{"formula": "SnMoS4", "sg": "P-6m2", "case": "-2% biaxial strain in the (0001) plane", "xc": "PBE+D3(BJ)", "cell volume per atom [A^3/atom]": 19}